Computed values

Compound & Symmetry & Case & Theory & Remark & Result & measured \\
\hline
Ru$_2$ScTa(110) surface & Fm-3m & film thickness 4.4 Å & r2SCAN+SOC & doubtful & density of states at the Fermi energy 0.480 states/eV per atom & - \\
Lu$_2$MgS$_4$ & I4$_1$/amd & - & PBE0 & - & calculated largest gap near E$_F$ 3.648 eV; calculated E$_{gap}$ (HOMO-LUMO) 3.648 eV & - \\
chalcopyrite silver gallium sulfide(110) surface & I-42d & film thickness 4.1 Å & HSE06@PBE & - & electron affinity χ 3.6 eV & - \\
SiTa$_2$V$_3$(10-10) surface & P6$_3$/mmc & film thickness 8.4 Å & DFT (PBEsol) & - & calculated energy gap 0.0 eV & - \\
hafnium titanate & C2/m & - & DFT (PBEsol) & - & volume per atom 13 Å^3/atom & - \\
silicon diselenide & P2$_1$/c & chlorine replacing selenium (site 1 of 4), Cl doping level: 3.12% & PBE+D3 & - & calculated largest gap near E$_F$ 0.886 eV; calculated E$_{gap}$ (HOMO-LUMO) 0.886 eV & undoped SiSe2 (phase not stated): band gap 2.4 eV \\
Ga$_2$InO$_6$Sc & Cm & - & r2SCAN meta-GGA & doubtful: it includes the strain energy of another functional's geometry & ΔE$_f$ -2.5 eV/atom & - \\
Hf$_2$SSe$_2$Te & P3m1 & neutral sulfur-on-hafnium antisite (next to 3 Se and 3 Te), 24-atom simulation cell, with respect to the elemental phases & DFT-LDA & doubtful: it includes the strain energy of another functional's geometry & defect formation enthalpy ΔH$_f$ 3.9 eV & - \\
Zn2SeTe & P3m1 & (11-20) surface, 6.3 Å film & r2SCAN meta-GGA & - & average nearest-neighbor distance 2.452 Å; separation of the film's two opposite outermost atomic planes 4.685 Å; minimum nearest-neighbour distance 2.376 Å & - \\
MgO$_3$Zn$_2$ & P31m & neutral zinc monovacancy (site 2 of 2), calculated in a cell of 36 atoms & DFT (PBEsol) & - & mean radial displacement of the defect's first coordination shell (positive outward) 0.185 Å; greatest distance moved by any host atom 0.195 Å & - \\
Al$_2$NbO$_8$Ta & Cm & cadmium replacing aluminum (site 1 of 2), 1 out of 6 & r2SCAN+D3(BJ)-ATM & doubtful: it includes the strain energy of another functional's geometry & ΔE$_{sub}$ 8.0 eV & - \\
laitakarite (Bi$_4$Se$_3$) & R-3m & antimony replacing bismuth (next to 6 Se), 1 out of 16 & r2SCAN+D3(BJ) & doubtful: it includes the strain energy of another functional's geometry & ΔE$_{sub}$ 0.5 eV & - \\
zirconium disulfide & P6$_3$mc & - & r2SCAN+rVV10 & doubtful: it includes the strain energy of another functional's geometry & ΔE$_f$ -1.9 eV/atom & ZrS2 (trigonal, P-3m1): formation enthalpy -569 kJ/mol \\
InN$_2$Sc & R-3m & cadmium replacing scandium, 1 out of 7 & DFT-LDA & - & calculated largest gap near E$_F$ 1.901 eV; calculated E$_{gap}$ (HOMO-LUMO) 0.000 eV & - \\
C$_2$HfSi & R3m & - & HSE06@PBE & - & calculated smallest valence-to-conduction band gap at the same k-point 2.122 eV & - \\
Mg$_3$Ru$_2$(001) surface & P4$_1$32 & film thickness 5.2 Å & DFT (PBE) & - & surface formation energy 1.4 J/m2 & - \\
AlInN$_2$(010) surface & Pna2$_1$ & film thickness 10.0 Å & r2SCAN meta-GGA & doubtful: it includes the strain energy of another functional's geometry & surface formation energy 2.0 J/m2 & - \\
NbS$_8$SnW$_2$ & P-6m2 & neutral sulfur monovacancy (site 1 of 4), 36-atom simulation cell, with respect to the elemental phases & MACE-MPA-0 (machine-learned potential) & doubtful: it includes the strain energy of another functional's geometry & defect formation enthalpy ΔH$_f$ 3.1 eV & - \\
Al$_3$BN$_4$ & P-43m & - & PW91 & - & calculated energy gap 3.4 eV & - \\
BiSb & R3m & (11-20) surface, 11.0 Å film & HSE06 hybrid DFT & doubtful: the step to a band edge, which was taken from another method's bands, may not hold here & electron affinity χ 4.2 eV & - \\
silica & I4$_1$/amd & silver replacing silicon, 1 out of 10 & DFT-LDA & doubtful: it includes the strain energy of another functional's geometry & ΔE$_{sub}$ 11.9 eV & - \\
N$_2$NbTa & P-6 & - & PET-OMAD-S (machine-learned potential) & - & elastic constant C$_{44}$ 189.0 GPa; Poisson's ratio from the Hill-averaged bulk and shear moduli 0.253 & - \\
lithium oxide & R-3m & zinc replacing lithium, doped at 1 in 16, biaxially strained by +1.6% in the (111) plane & r2SCAN+D3(BJ) & - & M$_{tot}$ per cell 0.969 μ_B; highest spin moment of any atom 0.189 μ_B & - \\
chalcopyrite cadmium germanium arsenide(110) surface & I-42d & film thickness 8.6 Å & PW91 & - & calculated energy gap 0.6 eV & bulk CdGeAs2 (I-42d): band gap 0.53 eV (0 K) \\
C$_4$NbTaTi$_2$ & R3m & neutral tantalum-on-niobium antisite, calculated in a cell of 32 atoms & r2SCAN meta-GGA & - & mean radial displacement of the defect's first coordination shell (positive outward) -0.010 Å; greatest distance moved by any host atom 0.010 Å & - \\
C$_2$CdO$_6$Zn & R-3 & - & PBE+D3(BJ) & - & effective mass of electrons 0.73 m₀ & - \\
BeS$_3$SeZn$_3$(11-20) surface & R3m & film thickness 7.5 Å & DFT (PBEsol) & - & average nearest-neighbor distance 2.205 Å; separation of the film's two opposite outermost atomic planes 6.511 Å; minimum nearest-neighbour distance 2.018 Å & - \\
BiSbTe$_3$ & P2/m & two-dimensional structure, 1L & HSE06@PBE & - & calculated smallest valence-to-conduction band gap at the same k-point 1.387 eV & - \\
MnZn2Te3 & Cm & Cl substituting for Te (next to 2 Mn and 2 Zn), 1 in 18 & DFT (PBE) & - & a-axis lattice constant 7.618 Å; lattice constant b 13.23 Å; cell parameter along the c axis 4.354 Å; mean distance between the dopant and its 4 nearest neighbours 2.879 Å; ΔV/V (per-atom volumes) 0.128 % & - \\
Ba$_2$CdO$_6$Sr$_3$ & Pmm2 & - & SevenNet-l3i5 (machine-learned potential) & - & ΔE$_f$ -2.3 eV/atom & - \\
Ag2Sb2TeSe3 & I4/mmm & - & DFT (PBEsol) & - & calculated energy gap 0.0 eV & - \\
HfO$_8$SiSnTi & I-4m2 & - & PBE+U & doubtful: the cell and its end members may not have kept one structure & E$_{mix}$ (ref. Hf$_2$SnSiO$_8$ and Ti$_2$SnSiO$_8$, both I-4m2) -18.29 meV atom⁻¹ & - \\